Calculated properties

cubic HfLiPbRh (F$\bar{4}$3m) by PBEsol (remark: without LO-TO splitting) => highest phonon wavenumber at q = 0 (without LO–TO splitting) 370 cm-1
trigonal SeTeTi (P$\bar{3}$m1) by r2SCAN+rVV10 (remark: without LO-TO splitting) => highest phonon wavenumber at q = 0 (without LO–TO splitting) 307 cm-1
rhombohedral O$_6$PbRuSc$_2$ (R3), (0001)-plane biaxial strain: +2%, cell clamped out of plane by SevenNet-l3i5 (machine-learned potential) (remark: without LO-TO splitting) => highest phonon wavenumber at q = 0 (without LO–TO splitting) 564 cm-1
cubic N$_2$W (Fd$\bar{3}$m), +2.4% (001) biaxial strain by PBEsol (remark: without LO-TO splitting) => highest phonon wavenumber at q = 0 (without LO–TO splitting) 1207 cm-1
LaYSc2Au4Ga4 (C2/m) by r²SCAN (remark: without LO-TO splitting) => highest phonon wavenumber at q = 0 (without LO–TO splitting) 242 cm-1
tetragonal C$_6$Nb$_5$Zr (P4/mmm) by PET-MAD-S 1.6 (machine-learned potential) (remark: without LO-TO splitting) => highest phonon wavenumber at q = 0 (without LO–TO splitting) 570 cm-1
Ga5Al3Sb8 (P3m1) by PBEsol (remark: without LO-TO splitting) => highest phonon wavenumber at q = 0 (without LO–TO splitting) 324 cm-1
tetragonal AsZr$_2$ (I4/mmm), at a pressure of 8 GPa by PBEsol (remark: without LO-TO splitting) => highest phonon wavenumber at q = 0 (without LO–TO splitting) 292 cm-1